Simulation summary

1. orthorhombic FeNi3Si8 (Cmmm, #65): r2SCAN density of states within about 0.4 eV of the Fermi energy 0.196 states/eV per atom